DFT (r2SCAN) predicts that Ba2LaNbO6 (R-3) has a theoretical density of 6.18 g/cm³ and a cohesive energy of 6.44 eV atom⁻¹.
DFT (PBE) gives Sr2S (P-3m1) a theoretical density of 3.08 g/cm³, an energy above the convex hull of competing phases of 108 meV atom⁻¹, a cohesive energy of 3.43 eV atom⁻¹ and a N(EF) of 0.60 per eV per atom.
r2SCAN+U gives CoMnFeF6 (Cm) a theoretical density of 4.18 g/cm³.
r2SCAN+rVV10 predicts that Mg3SiTe (P4/nmm) has a theoretical density of 2.98 g/cm³, an energy above the convex hull of competing phases of 50 meV atom⁻¹ and a cohesive energy of 3.04 eV atom⁻¹.
DFT (r2SCAN) gives KMgZr2F11 (Cm) a theoretical density of 3.51 g/cm³, an energy above the convex hull of competing phases of 30 meV atom⁻¹ and a cohesive energy of 5.45 eV atom⁻¹.
DFT (PBE) gives CdI3Br (Fddd) a theoretical density of 1.33 g/cm³, an energy above the convex hull of competing phases of 12 meV atom⁻¹ and a cohesive energy of 1.65 eV atom⁻¹.
r2SCAN+U gives FeMoO4 (I41md) a theoretical density of 5.47 g/cm³ and an energy above the convex hull of competing phases of 25 meV atom⁻¹. Experiment gives FeMoO4 (β (MnMoO4 type, monoclinic), C2/m) a density of 4.368 g/cm³ (X-ray density).
DFT (r2SCAN) predicts that YRu3Si2 (Imma) has a theoretical density of 7.83 g/cm³, an energy above the convex hull of competing phases of 101 meV atom⁻¹, a cohesive energy of 6.10 eV atom⁻¹ and a N(EF) of 0.76 per eV per atom.